First-principles data

crystal; space group; experiment; theory; E_f [eV per atom]
Sc3Ti4Ge2N10; P-3m1; -; DFT-r2SCAN; -1.53
CsSiBS4; I-4, No. 82; -; DFT-r2SCAN; -0.96
VF2; P42/mnm; -; r2SCAN+U; -3.00
ScWO4 (scandium tungsten oxide); Cmmm, No. 65; -; r2SCAN+U; -2.92
Sr6CaBi2F10; I4/mmm; -; DFT-r2SCAN; -3.57
ordered Ga0.25Al1.75Te3; Pm, No. 6; -; r2SCAN+rVV10; -0.50
PtGeIrAsS2; Pc, No. 7; -; r2SCAN+rVV10; -0.68
CaHf3B8 (calcium hafnium boride); P6/mmm, No. 191; -; DFT-r2SCAN; -0.89
SnGe2O6; P4_2/mnm, No. 136; -; DFT-r2SCAN; -1.80
Cd2ZnO3 (cadmium zinc oxide); Imm2, No. 44; -; DFT-r2SCAN; -1.31
FeNi9 intermetallic; P4/m, No. 83; -; DFT-r2SCAN; -0.04
Cu2CdSnSe3S; Cm, No. 8; -; DFT-r2SCAN; -0.47
Ca3Sb2 (calcium antimonide); P2_13, No. 198; Ca3Sb2 (phase not stated): formation enthalpy -174 kcal/mol (298 K); r2SCAN+rVV10; -1.09
Cr3PdN (chromium palladium nitride); Pm-3m, No. 221; -; OFR2; -0.30
Cs2(NO3)(N3); P21; -; r2SCAN+rVV10; -0.74
Hf2CH2; P-3m1, No. 164; -; DFT-r2SCAN; -0.90